Compound	Symmetry	Case	Theory	Remark	Result
CdS	F-43m	in tension along [100], other stresses relaxed	DFT (r2SCAN)	-	transverse strain (along [010], at 1% tensile strain) -0.4 %; transverse strain (along [010], at 2.5% tensile strain) -1.1 %; transverse strain (along [010], at 5% tensile strain) -2.1 %; transverse strain (along [010], at 7.5% tensile strain) -3.1 %; transverse strain (along [010], at 10% tensile strain) -4.1 %; transverse strain (along [010], at 12.5% tensile strain) -5.0 %
zirconia (ZrO2)	#137	tetragonal cell, [110] tension, otherwise stress-free	DFT (r2SCAN)	past the first instability in r2SCAN	transverse strain (along [001], at 5% tensile strain) -0.4 %; transverse strain (along [001], at 7.5% tensile strain) -0.2 %; transverse strain (along [001], at 10% tensile strain) 0.0 %; transverse strain (along [001], at 12.5% tensile strain) 0.4 %; transverse strain (along [001], at 15% tensile strain) 0.9 %; transverse strain (along [001], at 17.5% tensile strain) 1.5 %
cobalt aluminide (CoAl)	#221	tensile axis ∥ [100], all other σ_ij = 0	DFT (r2SCAN)	run without spin, though a magnetic state lies lower at the highest stress; past the first instability in r2SCAN	transverse strain (perpendicular to the load and to [010], at 57.5% tensile strain) -11.0 %; transverse strain (perpendicular to the load and to [010], at 60% tensile strain) -11.1 %; transverse strain (perpendicular to the load and to [010], at 62.5% tensile strain) -11.3 %; transverse strain (perpendicular to the load and to [010], at 65% tensile strain) -11.5 %; transverse strain (perpendicular to the load and to [010], at 67.5% tensile strain) -11.5 %; transverse strain (perpendicular to the load and to [010], at 70% tensile strain) -11.7 %
ruthenium monosilicide (RuSi)	#221	tensile axis ∥ [221], all other σ_ij = 0	DFT (r2SCAN)	past the first instability in r2SCAN	transverse strain (perpendicular to the load and to [1-10], at 22.5% tensile strain) -4.9 %; transverse strain (perpendicular to the load and to [1-10], at 25% tensile strain) -5.4 %; transverse strain (perpendicular to the load and to [1-10], at 27.5% tensile strain) -6.0 %; transverse strain (perpendicular to the load and to [1-10], at 30% tensile strain) -6.5 %